DFT results

Within rev-vdW-DF2, the CH$_{3}$CH$_{2}$CH$_{2}$N(CH$_{3}$)CH$_{3}$* → CH$_{3}$CHCH$_{2}$N(CH$_{3}$)CH$_{3}$* + H* step on the (101) face of Al/Cu-terminated θ-CuAl$_{2}$ (remark: this method missed its lab check) is found to have a reaction barrier measured from the adsorbed reactant of 1.61 eV and an apparent activation energy relative to the gas-phase reactant of 0.42 eV.
Within optB88-vdW//rev-vdW-DF2, the reaction HCl* → Cl* + H* on Si/Ti-terminated C54-TiSi2(131) (axes a < b < c) (remark: the same calculation in rev-vdW-DF2 missed its lab check; no saddle, as the path falls straight to the products; a reactant or product has no intact minimum) is found to have a top of the proposed energy profile, with the gas-phase reactant as the zero of energy of -0.16 eV.